[harmonic free energies on RPBE//rev-vdW-DF2] adlayer of atomic N on Al-terminated D023-ZrAl3(110), surface cell area 1.47 nm² (remark: not checked against measurements; rough, and ignores reactions): equilibrium surface coverage at 400 °C under 10 Pa of N2 = 0.7 per nm²
[harmonic free energies on r2SCAN+rVV10//rev-vdW-DF2] O-covered Ni(111) surface (atomic O adlayer), surface cell area 0.85 nm² (remark: not checked against measurements; rough, and ignores reactions; a lower bound, as no denser layer was counted): equilibrium surface coverage at 200 °C under 10 Pa of O2 = 14.2 per nm², equilibrium surface coverage at 300 °C under 10 Pa of O2 = 11.8 per nm², equilibrium surface coverage at 400 °C under 10 Pa of O2 = 11.8 per nm²
[harmonic free energies on optB88-vdW//rev-vdW-DF2] an adlayer of atomic O on Ru(0001), 1.02 nm² cell (remark: rough, and ignores reactions; a lower bound, as no denser layer was counted): equilibrium surface coverage at 200 °C under 10 Pa of O2 = 15.7 per nm², equilibrium surface coverage at 300 °C under 10 Pa of O2 = 15.7 per nm², equilibrium surface coverage at 400 °C under 10 Pa of O2 = 15.7 per nm²
[harmonic free energies on optB88-vdW//rev-vdW-DF2] adsorbed layer of PF3 on Si-terminated MnP-type RhSi(011), indexed with b < a < c, surface cell area 1.58 nm² (remark: not checked against measurements; rough, and ignores reactions): equilibrium surface coverage at 200 °C under 10 Pa of PF3 = 0.0 per nm², equilibrium surface coverage at 300 °C under 10 Pa of PF3 = 0.0 per nm², equilibrium surface coverage at 400 °C under 10 Pa of PF3 = 0.0 per nm²
[harmonic free energies on optB88-vdW//rev-vdW-DF2] NH3* adlayer on Si–Ti-terminated C54-TiSi2(131) (cell axes a < b < c), surface cell area 1.11 nm² (remark: not checked against measurements; rough, and ignores reactions): equilibrium surface coverage at 200 °C under 10 Pa of NH3 = 0.9 per nm², equilibrium surface coverage at 300 °C under 10 Pa of NH3 = 0.9 per nm², equilibrium surface coverage at 400 °C under 10 Pa of NH3 = 0.0 per nm²
[harmonic free energies on r2SCAN+rVV10//rev-vdW-DF2] Cl overlayer of adatoms on Si-terminated Mo5Si3(110), surface cell area 1.01 nm² (remark: not checked against measurements; rough, and ignores reactions): equilibrium surface coverage at 200 °C under 10 Pa of Cl2 = 9.0 per nm², equilibrium surface coverage at 300 °C under 10 Pa of Cl2 = 9.0 per nm², equilibrium surface coverage at 400 °C under 10 Pa of Cl2 = 9.0 per nm²
[harmonic free energies on r2SCAN+rVV10//rev-vdW-DF2] N-covered Pt(111) surface (atomic N adlayer), surface cell area 1.29 nm² (remark: rough, and ignores reactions): equilibrium surface coverage at 200 °C under 10 Pa of N2 = 0.0 per nm², equilibrium surface coverage at 300 °C under 10 Pa of N2 = 0.0 per nm², equilibrium surface coverage at 400 °C under 10 Pa of N2 = 0.0 per nm²
[harmonic free energies on optB88-vdW//rev-vdW-DF2] PF3(ads) layer on MoSi2(110) (tetragonal phase, Mo/Si-term.), surface cell area 1.25 nm² (remark: not checked against measurements; rough, and ignores reactions; a lower bound, as no denser layer was counted): equilibrium surface coverage at 200 °C under 10 Pa of PF3 = 5.6 per nm²
[harmonic free energies on RPBE//rev-vdW-DF2] layer of adsorbed N atoms on Ni/Si-terminated NiSi(010) (lattice parameters b < a < c), surface cell area 1.16 nm² (remark: not checked against measurements; rough, and ignores reactions): equilibrium surface coverage at 200 °C under 10 Pa of N2 = 0.0 per nm², equilibrium surface coverage at 300 °C under 10 Pa of N2 = 0.0 per nm², equilibrium surface coverage at 400 °C under 10 Pa of N2 = 0.0 per nm²